Relaxed structures from a DFT study of the N vacancy at the perfect basal screw dislocation in GaN (P63mc)

They can include metastable forms and reference structures, such as a clean host or a free molecule. Learned potentials proposed many of the starting structures, and made any amorphous part.

The defect in the dipole's cell (Ga288N287, charge +2, net moment 1 μB), relaxed in r2SCAN:
575
Lattice="16.6421 -15.5336 1.5917 16.5744 15.5336 -1.592 0 0 12.7345" pbc="T T T"
N 23.272 7.466 -0.732
Ga 10.366 8.079 -0.618
N 12.208 7.451 -0.469
Ga 21.427 8.107 -0.532
N 21.437 10.049 -0.504
Ga 12.21 10.665 -0.485
N 21.447 4.876 -0.403
Ga 12.221 5.498 -0.409
N 17.743 7.453 -0.407
Ga 15.899 8.09 -0.396
N 15.903 10.039 -0.402
Ga 17.74 10.68 -0.401
N 15.912 4.86 -0.301
Ga 17.74 5.506 -0.315
N 17.734 12.629 -0.329
Ga 15.897 13.262 -0.304
N 12.205 2.264 -0.172
N 23.083 2.15 -0.126
N 17.738 2.267 -0.097
Ga 15.894 2.911 -0.123
Ga 21.378 2.934 -0.149
Ga 17.755 0.316 0.148
N 15.929 -0.32 0.158
Ga 12.237 0.32 0.189
N 3.859 2.274 0.204
N 26.119 2.257 0.192
Ga 29.758 2.909 0.162
N 17.765 -2.907 0.349
Ga 15.924 -2.271 0.314
N 21.43 -0.348 0.276
N 12.245 -2.91 0.391
N 10.427 -0.32 0.379
Ga 23.234 0.319 0.438
Ga 10.411 -2.261 0.528
Ga 21.446 -2.292 0.458
Ga 24.466 3.097 0.498
N 10.407 -5.478 0.634
Ga 7.609 2.904 0.563
N 7.614 4.854 0.616
Ga 26.12 5.563 0.565
Ga 23.307 -4.858 0.681
N 23.298 -2.886 0.676
Ga 24.209 8.098 0.849
Ga 6.701 -4.838 0.922
N 24.275 4.924 0.876
N 27.01 -5.497 0.951
N 6.69 -2.89 0.955
Ga 9.444 5.487 0.972
N 9.431 7.443 0.959
Ga 27.014 -2.274 1.059
N 20.505 7.458 1.08
Ga 13.136 8.085 1.129
N 13.138 10.036 1.112
Ga 20.505 10.684 1.106
N 28.843 -2.914 1.2
Ga 4.854 -2.267 1.167
N 26.996 -0.315 1.198
N 13.15 4.859 1.207
Ga 20.494 5.522 1.178
N 14.978 7.451 1.196
Ga 18.659 8.098 1.176
N 18.667 10.043 1.182
Ga 14.977 10.673 1.19
Ga 6.643 0.353 1.312
N 9.393 2.251 1.25
N 18.674 4.861 1.288
Ga 14.981 5.502 1.274
N 14.971 12.623 1.272
Ga 18.659 13.267 1.27
N 4.837 -0.319 1.384
N 32.531 -0.322 1.443
Ga 28.834 0.308 1.39
Ga 13.133 2.912 1.41
Ga 1.147 0.326 1.471
N 14.969 2.268 1.479
N 20.473 2.256 1.497
Ga 18.619 2.916 1.484
N 15.004 -13.269 1.706
Ga 18.68 -12.615 1.743
Ga 14.995 0.319 1.729
N 28.795 2.257 1.74
N 13.173 -0.321 1.797
N 18.684 -0.324 1.778
Ga 20.505 0.308 1.813
Ga 4.795 2.925 1.836
N 18.696 -10.664 1.905
Ga 15.024 -10.032 1.904
N 15.005 -2.91 1.919
Ga 18.677 -2.279 1.938
Ga 26.987 2.917 1.871
N 13.182 -10.679 1.955
Ga 20.534 -10.024 1.999
N 15.007 -8.084 1.985
Ga 13.174 -7.44 2.045
Ga 18.691 -7.446 2.011
N 18.691 -5.494 2.012
Ga 15.007 -4.858 1.995
Ga 13.167 -2.268 1.959
Ga 9.443 0.323 1.962
N 6.589 2.243 2.025
N 20.532 -8.073 2.104
N 13.168 -5.496 2.067
Ga 20.53 -4.873 2.093
N 20.52 -2.914 2.052
N 26.995 4.847 2.125
N 9.483 -8.052 2.196
Ga 9.474 -4.846 2.244
N 9.462 -2.902 2.16
N 24.227 -0.254 2.177
Ga 6.663 5.486 2.198
Ga 24.236 -7.455 2.314
N 24.24 -5.49 2.295
Ga 24.24 -2.284 2.273
N 7.634 -5.492 2.49
Ga 26.08 -4.865 2.529
Ga 7.639 -2.25 2.538
Ga 23.279 5.477 2.521
N 23.273 7.42 2.456
N 26.061 -2.898 2.616
N 10.39 4.852 2.604
Ga 10.368 8.075 2.563
N 12.209 7.449 2.714
Ga 21.435 8.094 2.653
N 21.439 10.038 2.678
Ga 12.212 10.665 2.698
N 3.922 -2.903 2.759
Ga 29.778 -2.278 2.815
N 7.685 -0.31 2.753
Ga 26.035 0.317 2.796
Ga 10.377 2.908 2.84
N 21.441 4.862 2.781
Ga 12.221 5.498 2.775
N 17.741 7.455 2.775
Ga 15.897 8.091 2.787
N 15.902 10.039 2.78
Ga 17.74 10.68 2.782
N 15.908 4.862 2.881
Ga 17.735 5.511 2.87
N 17.735 12.628 2.854
Ga 15.897 13.262 2.877
N 2.076 -0.318 3.036
N 29.768 -0.325 2.966
Ga 3.901 0.339 3.024
Ga 31.604 0.316 3.048
N 12.204 2.264 3.011
N 17.709 2.267 3.089
Ga 15.874 2.913 3.061
Ga 21.262 2.965 3.057
N 17.755 -13.263 3.312
Ga 15.929 -12.623 3.314
N 15.92 -0.323 3.343
Ga 17.742 0.318 3.336
Ga 29.74 2.909 3.339
Ga 12.236 0.319 3.373
N 25.874 2.244 3.419
N 3.86 2.273 3.387
N 15.936 -10.674 3.483
Ga 17.775 -10.03 3.503
N 17.761 -2.91 3.536
Ga 15.919 -2.273 3.499
N 21.44 -0.334 3.482
N 21.463 -10.657 3.592
Ga 12.268 -10.031 3.572
N 12.238 -8.086 3.64
N 17.767 -8.08 3.595
Ga 15.93 -7.445 3.579
N 15.928 -5.496 3.589
Ga 17.765 -4.863 3.596
N 12.243 -2.915 3.575
N 10.426 -0.321 3.562
Ga 21.463 -7.45 3.713
N 21.466 -5.49 3.705
Ga 12.244 -4.858 3.665
Ga 10.41 -2.263 3.712
Ga 21.427 -2.325 3.653
Ga 7.61 2.904 3.747
Ga 10.407 -7.434 3.791
N 10.403 -5.493 3.824
Ga 23.277 0.025 3.781
N 7.614 4.854 3.8
Ga 26.042 5.477 3.754
N 23.301 -8.089 3.884
Ga 23.305 -4.867 3.868
N 23.293 -2.886 3.867
Ga 24.2 8.086 4.031
N 27.014 -5.502 4.129
Ga 6.7 -4.842 4.105
N 6.69 -2.893 4.138
Ga 24.093 2.83 4.137
N 24.191 4.778 4.096
N 9.433 7.443 4.143
Ga 27.017 -2.276 4.247
Ga 9.445 5.487 4.156
N 20.504 7.456 4.262
Ga 13.136 8.083 4.313
N 13.139 10.034 4.294
Ga 20.505 10.68 4.288
N 28.847 -2.915 4.381
Ga 4.854 -2.268 4.351
N 27.011 -0.315 4.379
N 9.393 2.25 4.434
N 13.15 4.858 4.391
Ga 20.489 5.526 4.392
N 14.978 7.451 4.38
Ga 18.658 8.098 4.359
N 18.667 10.042 4.365
Ga 14.978 10.672 4.374
Ga 6.643 0.353 4.496
N 18.666 4.865 4.468
Ga 14.981 5.502 4.459
N 14.974 12.623 4.454
Ga 18.66 13.266 4.453
N 4.837 -0.32 4.567
N 32.532 -0.321 4.621
Ga 28.842 0.31 4.568
N 20.428 2.254 4.649
Ga 13.129 2.911 4.596
Ga 1.149 0.325 4.652
N 14.964 2.268 4.668
Ga 18.596 2.921 4.665
N 14.991 -13.269 4.885
Ga 18.681 -12.615 4.925
Ga 14.991 0.319 4.915
N 28.766 2.261 4.902
N 13.17 -0.323 4.981
N 18.671 -0.327 4.958
Ga 20.483 0.313 5.016
Ga 4.795 2.925 5.019
Ga 26.943 2.912 5.041
N 13.176 -10.681 5.139
N 18.697 -10.665 5.089
Ga 15.018 -10.033 5.087
N 15.002 -2.912 5.104
Ga 13.164 -2.271 5.143
Ga 18.673 -2.282 5.126
Ga 9.443 0.323 5.145
Ga 20.534 -10.026 5.183
N 15.004 -8.085 5.168
Ga 13.169 -7.445 5.227
Ga 18.69 -7.447 5.196
N 18.69 -5.495 5.197
Ga 15.005 -4.861 5.18
N 20.516 -2.916 5.246
N 6.589 2.242 5.208
N 20.531 -8.075 5.288
N 13.167 -5.501 5.25
Ga 20.528 -4.876 5.285
N 9.46 -2.904 5.344
N 26.977 4.844 5.307
N 9.454 -8.109 5.383
Ga 9.469 -4.848 5.427
N 24.301 -0.399 5.376
Ga 6.664 5.485 5.382
Ga 24.236 -7.458 5.498
N 24.242 -5.494 5.48
Ga 24.263 -2.351 5.503
N 23.271 7.426 5.643
N 7.632 -5.501 5.671
Ga 26.092 -4.886 5.716
Ga 7.638 -2.251 5.721
Ga 23.256 5.482 5.714
N 26.091 -2.931 5.806
N 10.391 4.851 5.788
Ga 10.37 8.071 5.752
Ga 21.433 8.094 5.841
N 3.923 -2.905 5.941
N 7.685 -0.311 5.936
N 23.153 2.171 5.91
N 12.212 7.447 5.899
N 21.438 10.039 5.862
Ga 12.217 10.659 5.884
Ga 29.782 -2.279 5.997
Ga 26.08 0.292 6
Ga 10.377 2.907 6.025
N 21.429 4.858 5.966
Ga 12.222 5.496 5.959
N 17.742 7.455 5.959
Ga 15.898 8.09 5.971
N 15.903 10.039 5.964
Ga 17.74 10.68 5.966
N 17.736 12.628 6.037
N 29.778 -0.324 6.143
N 15.907 4.861 6.065
Ga 17.735 5.51 6.058
Ga 15.898 13.262 6.061
N 2.076 -0.318 6.219
Ga 3.901 0.339 6.207
Ga 31.611 0.317 6.227
N 12.204 2.263 6.197
Ga 15.877 2.913 6.248
Ga 21.377 2.914 6.183
N 17.713 2.267 6.275
N 17.755 -13.263 6.491
Ga 15.929 -12.622 6.488
N 15.919 -0.323 6.526
Ga 17.741 0.318 6.523
Ga 29.745 2.912 6.501
N 21.446 -0.336 6.642
Ga 12.235 0.319 6.557
N 26.008 2.235 6.641
N 3.86 2.273 6.569
N 15.936 -10.673 6.662
Ga 12.249 -10.033 6.748
Ga 17.774 -10.029 6.686
N 17.759 -2.909 6.722
Ga 15.918 -2.273 6.684
N 10.426 -0.321 6.746
N 21.464 -10.658 6.776
N 12.232 -8.087 6.821
N 17.767 -8.08 6.779
Ga 15.929 -7.445 6.761
N 15.927 -5.496 6.772
Ga 12.241 -4.862 6.846
Ga 17.765 -4.862 6.781
N 12.241 -2.917 6.759
Ga 21.452 -2.296 6.837
Ga 23.255 0.297 6.808
Ga 21.462 -7.455 6.897
N 21.464 -5.499 6.889
Ga 10.409 -2.263 6.895
Ga 7.609 2.903 6.931
Ga 26.06 5.511 6.943
Ga 10.397 -7.447 6.96
N 10.399 -5.501 7.001
N 7.614 4.853 6.984
N 23.302 -8.092 7.069
Ga 23.303 -4.882 7.062
N 23.289 -2.922 7.063
Ga 24.256 2.916 7.248
Ga 24.204 8.097 7.211
N 27.018 -5.509 7.322
Ga 6.699 -4.843 7.287
N 6.69 -2.894 7.321
N 24.225 4.846 7.291
Ga 9.445 5.484 7.341
N 9.434 7.438 7.329
Ga 27.032 -2.294 7.436
N 20.504 7.454 7.448
Ga 4.853 -2.269 7.533
Ga 13.137 8.081 7.498
Ga 18.66 8.096 7.543
N 13.141 10.032 7.482
N 18.666 10.042 7.549
Ga 20.504 10.683 7.471
N 28.861 -2.923 7.567
N 27.048 -0.338 7.567
N 9.393 2.25 7.619
N 13.151 4.858 7.576
Ga 14.982 5.501 7.644
Ga 20.494 5.512 7.562
N 14.98 7.45 7.564
Ga 14.98 10.671 7.559
N 14.979 12.621 7.64
Ga 18.658 13.267 7.638
Ga 6.643 0.352 7.68
N 18.668 4.865 7.653
N 4.836 -0.32 7.751
N 32.534 -0.321 7.804
Ga 1.151 0.325 7.835
Ga 28.868 0.305 7.755
N 20.467 2.266 7.81
Ga 13.132 2.911 7.781
Ga 18.637 2.917 7.84
N 14.967 2.268 7.854
N 14.995 -13.267 8.057
Ga 18.682 -12.615 8.106
N 18.683 -0.323 8.136
Ga 14.992 0.319 8.1
N 28.84 2.255 8.089
N 13.171 -0.323 8.164
Ga 20.502 0.326 8.182
Ga 4.794 2.924 8.204
Ga 27.046 2.92 8.199
N 13.175 -10.678 8.311
N 18.697 -10.665 8.27
Ga 15.017 -10.032 8.264
N 15.003 -8.084 8.35
N 15.002 -2.911 8.289
Ga 13.165 -2.27 8.325
Ga 18.683 -2.276 8.306
Ga 9.443 0.323 8.329
Ga 20.534 -10.027 8.367
Ga 13.168 -7.442 8.405
Ga 18.692 -7.445 8.379
N 13.166 -5.498 8.431
N 18.693 -5.493 8.38
Ga 15.005 -4.859 8.362
N 20.524 -2.908 8.424
N 6.588 2.241 8.392
N 20.531 -8.077 8.473
Ga 20.532 -4.866 8.466
N 9.462 -2.902 8.526
N 24.293 -0.327 8.482
N 27.008 4.857 8.483
N 9.464 -8.084 8.57
Ga 9.471 -4.846 8.605
Ga 6.663 5.484 8.567
Ga 24.238 -7.462 8.685
N 24.245 -5.503 8.667
Ga 24.251 -2.284 8.654
N 23.272 7.455 8.827
N 7.633 -5.492 8.854
Ga 26.084 -4.875 8.899
Ga 7.639 -2.251 8.903
Ga 23.259 5.522 8.884
Ga 10.368 8.076 8.935
N 26.077 -2.917 8.986
N 10.391 4.85 8.973
Ga 21.428 8.101 9.022
N 21.437 10.045 9.046
N 3.922 -2.903 9.124
N 7.685 -0.311 9.119
N 23.179 2.202 9.095
N 21.443 4.873 9.15
Ga 12.222 5.497 9.144
N 12.21 7.448 9.083
N 17.742 7.454 9.143
N 15.903 10.038 9.149
Ga 12.214 10.661 9.067
Ga 29.787 -2.283 9.184
Ga 26.08 0.293 9.151
Ga 10.378 2.907 9.21
N 15.91 4.861 9.249
Ga 17.739 5.507 9.239
Ga 15.899 8.089 9.156
Ga 17.74 10.68 9.15
N 17.735 12.628 9.222
Ga 15.898 13.262 9.248
N 29.788 -0.33 9.335
N 2.074 -0.318 9.404
Ga 3.9 0.339 9.391
Ga 31.619 0.316 9.415
N 12.206 2.264 9.382
Ga 15.892 2.912 9.429
Ga 21.401 2.926 9.36
N 17.729 2.269 9.454
N 17.758 -13.263 9.672
Ga 15.933 -12.621 9.667
N 15.926 -0.32 9.708
Ga 12.237 0.32 9.741
Ga 17.751 0.321 9.701
Ga 29.781 2.914 9.691
N 15.937 -10.672 9.842
N 21.458 -0.319 9.819
N 3.858 2.273 9.754
N 26.098 2.251 9.785
Ga 12.272 -10.021 9.928
Ga 17.775 -10.029 9.867
Ga 15.931 -7.443 9.942
N 12.244 -2.912 9.942
N 17.763 -2.907 9.902
Ga 15.923 -2.271 9.865
N 10.427 -0.32 9.929
N 21.463 -10.659 9.96
N 12.242 -8.078 10.005
N 17.768 -8.079 9.961
N 15.929 -5.494 9.955
Ga 12.246 -4.855 10.029
Ga 17.767 -4.859 9.962
Ga 21.459 -2.28 10.013
Ga 23.269 0.336 9.952
Ga 21.464 -7.451 10.079
Ga 10.41 -7.425 10.139
N 21.47 -5.494 10.069
Ga 10.411 -2.261 10.077
Ga 7.609 2.904 10.115
Ga 26.105 5.55 10.118
N 10.404 -5.486 10.183
Ga 23.307 -4.861 10.236
N 23.298 -2.898 10.23
Ga 24.407 3.03 10.188
N 7.614 4.853 10.168
N 23.302 -8.094 10.254
Ga 24.211 8.113 10.393
N 27.014 -5.502 10.504
Ga 6.699 -4.838 10.47
N 6.69 -2.89 10.504
N 24.259 4.896 10.458
Ga 9.444 5.487 10.524
N 9.432 7.442 10.512
Ga 27.025 -2.284 10.613
N 20.504 7.459 10.632
Ga 4.853 -2.267 10.717
N 27.036 -0.326 10.741
Ga 20.497 5.516 10.74
N 14.979 7.451 10.748
Ga 13.137 8.083 10.682
Ga 18.66 8.096 10.726
N 13.139 10.034 10.666
N 18.666 10.043 10.733
Ga 14.978 10.672 10.742
Ga 20.503 10.686 10.655
N 28.854 -2.92 10.751
N 9.392 2.25 10.802
N 13.152 4.858 10.76
N 18.673 4.865 10.837
Ga 14.983 5.501 10.826
N 14.972 12.622 10.824
Ga 18.659 13.268 10.822
N 4.836 -0.319 10.934
Ga 28.863 0.306 10.935
Ga 6.643 0.353 10.863
N 32.532 -0.321 10.996
Ga 1.149 0.326 11.022
N 14.974 2.269 11.035
N 20.488 2.274 11.008
Ga 13.136 2.911 10.963
Ga 18.652 2.916 11.02
N 15.021 -13.269 11.246
Ga 18.679 -12.615 11.291
N 13.175 -0.32 11.348
N 18.689 -0.32 11.318
Ga 14.997 0.32 11.282
N 28.866 2.255 11.27
Ga 15.028 -10.029 11.449
Ga 20.512 0.328 11.361
Ga 4.793 2.925 11.387
Ga 27.089 2.935 11.376
N 13.189 -10.674 11.495
N 18.695 -10.664 11.454
N 15.009 -8.081 11.534
Ga 15.008 -4.857 11.545
N 15.006 -2.908 11.471
Ga 13.168 -2.267 11.509
Ga 18.687 -2.275 11.486
Ga 9.443 0.323 11.513
Ga 20.533 -10.025 11.55
Ga 13.177 -7.436 11.589
Ga 18.692 -7.445 11.562
N 13.169 -5.493 11.615
N 18.693 -5.493 11.562
Ga 20.533 -4.866 11.642
N 20.526 -2.912 11.598
N 6.587 2.243 11.576
N 9.477 -8.057 11.75
N 20.531 -8.074 11.655
N 9.463 -2.896 11.709
N 24.271 -0.299 11.679
N 27.023 4.87 11.662
Ga 6.663 5.486 11.749
N 24.242 -5.494 11.847
Ga 9.475 -4.838 11.79
Ga 24.245 -2.261 11.824
Ga 24.236 -7.455 11.866
N 7.637 -5.481 12.038
Ga 26.081 -4.864 12.08
Ga 7.639 -2.249 12.087
Ga 23.257 5.54 12.06
N 26.069 -2.905 12.167
N 10.39 4.851 12.155
N 3.922 -2.901 12.309
N 7.685 -0.309 12.304
Ga 26.06 0.305 12.32
Ga 29.779 -2.28 12.369
Ga 10.378 2.908 12.392
N 29.771 -0.326 12.526
N 2.075 -0.317 12.589
Ga 3.901 0.34 12.575
Ga 31.607 0.316 12.603
N 17.758 -13.262 12.862
Ga 15.932 -12.622 12.862
N 15.937 -10.673 13.031
N 21.462 -10.657 13.143
Ga 12.289 -10.016 13.114
Ga 17.776 -10.029 13.053
N 17.768 -8.079 13.145
Ga 15.931 -7.443 13.128
N 15.929 -5.494 13.139
Ga 17.767 -4.86 13.144
N 12.249 -8.074 13.188
Ga 12.249 -4.852 13.214
Ga 10.42 -7.414 13.327
Ga 21.464 -7.448 13.262
N 21.469 -5.489 13.252
N 23.301 -8.09 13.436
